r2SCAN+rVV10 run on Cu(111) (clean surface), inhibitor layer of pyridine (bound by pyridine → C5H4N* + ½ H2), in-plane cell area 1.48 nm², areal density of 0.7 molecules/nm² finished: A_vdW/A_surface, with A_vdW the area covered by the molecules' van der Waals spheres = 0.14, diameter of the largest opening between the molecules = 9.8 Å, mean h_top of the molecules, measured from the surface = 5.2 Å
r2SCAN+rVV10 run on amorphous HfO2 surface bearing 6.7 OH groups per nm², full inhibitor layer of benzaldehyde (bound by benzaldehyde → benzaldehyde*), in-plane cell area 1.19 nm², areal density of 0.8 molecules/nm² (remark: one more molecule would fit; one patch of a glass that a learned potential made; this layer may not form) finished: A_vdW/A_surface, with A_vdW the area covered by the molecules' van der Waals spheres = 0.32, diameter of the largest opening between the molecules = 7.8 Å, mean h_top of the molecules, measured from the surface = 2.5 Å
r2SCAN+rVV10 run on Mo(110) (clean surface), inhibitor layer of octylphosphonic acid (bound by OctPO3H2 → PC8H18O3* + ½ H2), in-plane cell area 1.54 nm², areal density of 0.7 molecules/nm² finished: A_vdW/A_surface, with A_vdW the area covered by the molecules' van der Waals spheres = 0.39, diameter of the largest opening between the molecules = 7.3 Å, mean h_top of the molecules, measured from the surface = 4.8 Å
r2SCAN+rVV10 run on bare Ru(0001), full inhibitor layer of butylphosphonic acid (bound by BuPO3H2 → PC4H10O3* + ½ H2), 1.57 nm² cell, 5.7 molecules per nm² (remark: some protons have moved) finished: A_vdW/A_surface, with A_vdW the area covered by the molecules' van der Waals spheres = 1, diameter of the largest opening between the molecules = 0.0 Å, mean h_top of the molecules, measured from the surface = 8.9 Å
r2SCAN+rVV10 run on bare TiN(100) surface, inhibitor layer of HCOOH (bound by HCOOH → CHO2* + ½ H2), in-plane cell area 1.78 nm², areal density of 0.6 molecules/nm² (remark: its electronic state is in doubt) finished: A_vdW/A_surface, with A_vdW the area covered by the molecules' van der Waals spheres = 0.08, diameter of the largest opening between the molecules = 13.8 Å, mean h_top of the molecules, measured from the surface = 3.7 Å
r2SCAN+rVV10 run on amorphous Al2O3 surface bearing 7.2 OH groups per nm², inhibitor layer of benzotriazole (bound by benzotriazole + OH* → C6H4N3* + H2O), in-plane cell area 1.11 nm², areal density of 0.9 molecules/nm² (remark: one patch of a glass that a learned potential made; the slab has a lower form) finished: A_vdW/A_surface, with A_vdW the area covered by the molecules' van der Waals spheres = 0.36, diameter of the largest opening between the molecules = 7.3 Å, mean h_top of the molecules, measured from the surface = 2.4 Å
r2SCAN+rVV10 run on amorphous Si3N4 with 4.3 NH2 and 4.3 NH per 100 Å² of surface, full inhibitor layer of octylphosphonic acid (bound by OctPO3H2 + NH2* → PC8H18O3* + NH3), in-plane cell area 1.16 nm², areal density of 4.3 molecules/nm² (remark: one patch of a glass that a learned potential made; some protons have moved; the slab has a lower form) finished: A_vdW/A_surface, with A_vdW the area covered by the molecules' van der Waals spheres = 1, diameter of the largest opening between the molecules = 0.0 Å, mean h_top of the molecules, measured from the surface = 10.4 Å
r2SCAN+rVV10 run on bare C54-phase TiSi2(001), inhibitor layer of butanal (bound by butanal → C4H7O* + H*), in-plane cell area 1.57 nm², areal density of 0.6 molecules/nm² (remark: the slab has a lower form) finished: A_vdW/A_surface, with A_vdW the area covered by the molecules' van der Waals spheres = 0.19, diameter of the largest opening between the molecules = 10.0 Å, mean h_top of the molecules, measured from the surface = 4.5 Å
r2SCAN+rVV10 run on amorphous SiO2 surface bearing 4.1 OH groups per nm², inhibitor layer of tris(dimethylamino)(methyl)silane (bound by SiMe(NMe2)3 + H* → SiC5H15N2* + C2H7N), in-plane cell area 1.45 nm², areal density of 0.7 molecules/nm² (remark: one patch of a glass that a learned potential made; the slab has a lower form) finished: A_vdW/A_surface, with A_vdW the area covered by the molecules' van der Waals spheres = 0.31, diameter of the largest opening between the molecules = 8.6 Å, mean h_top of the molecules, measured from the surface = 3.5 Å